| compound | symmetry | case | functional | remark | result |
|---|---|---|---|---|---|
| MnRuNiAl | F-43m | - | r2SCAN meta-GGA | - | lowest zone-centre optic mode frequency (negative when imaginary) 213.6 1/cm |
| Ga4PNSb2 | Pmm2 | - | SevenNet-0 (machine-learned potential) | doubtful: it relaxed to a cell whose proportions differ from the given one's by over 8%; without LO-TO splitting | maximum zone-center phonon frequency (no LO-TO splitting) 330 1/cm |
| Ta2WCo | Fm-3m | - | DFT (PBEsol) | without LO-TO splitting | maximum zone-center phonon frequency (no LO-TO splitting) 202 1/cm |
| RbLi2YCl6 | R-3 | - | HSE06 hybrid DFT | - | computed E_gap 6.7 eV |
| Ga2BP3 | P3m1 | -0.75% biaxial strain in the (0001) plane | WC+SOC | - | computed direct band gap 0.932 eV |
| Ga5AlN4P2 | P3m1 | - | DFT (PBEsol) | - | density of states N(E) averaged over approximately E_F ± 0.4 eV 0.072 states/eV per atom; Voigt–Reuss–Hill shear modulus 68.34 GPa; Hill-averaged Young's modulus 175.1 GPa; elastic stiffness c11 224.4 GPa; elastic stiffness c12 88.11 GPa; elastic stiffness c13 76.70 GPa |
| β-HgS | F-43m | -1% uniaxial strain along [001] | PBEsol+D3 | doubtful: the differences between the cells may be largely numerical noise or rounding | lowest zone-centre optic mode frequency (negative when imaginary) 213.5 1/cm |
| Y3Li2Ag | P4/mmm | - | HSE06 hybrid DFT | without LO-TO splitting | maximum zone-center phonon frequency (no LO-TO splitting) 337 1/cm |